Ni1 Pd1 Sn4 (P2₁/c), (010) facet, thickness t = 10.4 Å / r2SCAN+rVV10 (remark: doubtful: it includes the strain energy of another functional's geometry) / surface energy 0.9 J m⁻²
Al1 Cu7 (R-3m), (11-20) facet, thickness t = 6.4 Å / DFT-r2SCAN / surface energy 1.6 J m⁻²
In2 Ir1 O6 (Pnnm), (100) facet, thickness t = 10.0 Å / DFT-PBEsol / surface energy 0.7 J m⁻²
BaBi3 (Pm-3m), (111) surface, 5.8 Å film / DFT-HSE06 (remark: doubtful: it includes the strain energy of another functional's geometry) / surface energy 0.3 J m⁻²
In4 Sc4 Y5 (I4/m), (101) facet, thickness t = 4.4 Å / DFT-r2SCAN / surface energy 1.3 J m⁻²
Y2NiSi2 (C2/m), (010) surface, 8.3 Å film / HSE03 (remark: doubtful: it includes the strain energy of another functional's geometry) / surface energy 1.7 J m⁻²
Ag2 Cu3 (P4/mmm), (100) facet, thickness t = 9.8 Å / WC (remark: doubtful: it includes the strain energy of another functional's geometry) / surface energy 1.6 J m⁻²
orthorhombic TlO₄Cl, (100) facet, thickness t = 9.3 Å / r2SCAN+rVV10 / surface energy 0.3 J m⁻²
Fe2 O3 (R-3c), (0001) facet, thickness t = 6.6 Å / DFT-r2SCAN (remark: doubtful: it includes the strain energy of another functional's geometry) / surface energy 0.7 J m⁻²; vs expt.: Fe2 O3 (haematite, R-3c): mean surface energy = 1.357 J/m² (surface free energy in vacuo)
Cd2 Pb1 Se1 Te2 (Cm), (010) facet, thickness t = 11.3 Å / DFT-PBEsol / surface energy 0.2 J m⁻²
Al1 Cu6 Zn5 (Cmmm), (010) facet, thickness t = 6.3 Å / HSE12s (remark: doubtful: it includes the strain energy of another functional's geometry) / surface energy 1.2 J m⁻²
Mg4ScZn5 (P4/mmm), (101) surface, 12.8 Å film / DFT-r2SCAN / surface energy 1.2 J m⁻²
Hf6C3N2O (C2/m), (100) surface, 20.5 Å film / DFT (LDA) (remark: doubtful: it includes the strain energy of another functional's geometry) / surface energy 2.3 J m⁻²
ZrNbGa (I4/mmm), (100) surface, 5.7 Å film / r2SCAN+SOC (remark: doubtful: it includes the strain energy of another functional's geometry) / surface energy 2.3 J m⁻²
CoNiSi2 (P21), (001) surface, 4.4 Å film / MACE-MPA-0 (machine-learned potential) / surface energy 1.4 J m⁻²
MnFe2Ga (Immm), (010) surface, 8.0 Å film / DFT-HSE06 (remark: doubtful: it includes the strain energy of another functional's geometry) / surface energy 1.3 J m⁻²